First-principles data

| Crystal | Symmetry | System | Functional | Remark | Result |
|---|---|---|---|---|---|
| LaCoSiP | P4/nmm | using the LaIrSiP cell parameters | r2SCAN | - | bulk modulus 64 GPa |
| Ca4ZnO5 | I4 | - | r2SCAN | - | energy of formation -2.87 eV per atom |
| C₂H₈ClNOGe | P1̄ | - | r²SCAN+D3(BJ) | - | energy of formation -0.25 eV per atom |
| PbSnZn₂Te₄ | P3m1 | - | HSE06 | - | volume 36.4 Å³ per atom |
| InGe2 | I4/mmm | - | MACE-MPA-0 (machine-learned potential) | doubtful: it relaxed to a cell whose proportions differ from the given one's by over 8% | energy of formation 0.21 eV per atom |
| N | C2/c | pressure: 2 GPa | PET-MAD-S 1.6+D3(BJ) (machine-learned potential) | - | volume 16.5 Å³ per atom |
| Ga₃Al₄P₆As | R3m | - | PBEsol | - | volume 20.7 Å³ per atom |
| Mg₄Sn₃GeP₈ | P1 | - | r2SCAN | - | energy of formation -0.40 eV per atom |
| ScZr₂Au₃Al₃ | Amm2 | using the ScZr₂Cu₃Al₃ cell parameters | r²SCAN+SOC | - | density of states within about 0.2 eV of the Fermi level 0.336 states/eV per atom |
| KAuH₃ | I4/mmm | - | GW (G0W0 from r²SCAN) | - | computed smallest direct gap 2.986 eV |
| BaCu₄P₂ | R3̄m | (0001) in-plane biaxial strain of -1% | PET-OMat-S (machine-learned potential) | - | volume 16.6 Å³ per atom |
| Co₅Pd₃ | R3m | pressure: 10 GPa | PET-OMat-S (machine-learned potential) | - | volume 12.1 Å³ per atom |
| Ti4Co3IrAs4 | P-43m | - | TASK | - | median energy of the optical transitions 3.731 eV |
| BaTaIrO6 | P312 | - | SCAN+rVV10 | - | net moment 0.22 μB per atom |
| Sr2CdZnO2S2 | P3m1 | - | HSEsol | - | mean electron mass 0.27 electron masses |
| KRb₃Li₄Te₄ | I4mm | (001) biaxial strain, ε∥ = -1.5%, ε⊥ = 0 | r2SCAN | doubtful | hole mass (harmonic mean over directions) 0.816 m_e |